DFT results

Task: estimate the MACE-MPA-0 (machine-learned potential) result for HfPtPdCu (I-4m2) (remark: without LO-TO splitting).
Answer: top zone-centre optical mode 166 cm-1

Task: estimate the PET-OMat-S (machine-learned potential) result for L12 Pt3Pd (remark: without LO-TO splitting).
Answer: top zone-centre optical mode 195 cm-1

Task: estimate the r2SCAN meta-GGA result for Sr4ZnCdBi4 (Cm) (remark: without LO-TO splitting).
Answer: top zone-centre optical mode 148 cm-1

Task: estimate the r2SCAN meta-GGA result for Ge2Sn4SiC (Amm2) (+1.6% strain applied along the [100] axis) (remark: without LO-TO splitting).
Answer: top zone-centre optical mode 492 cm-1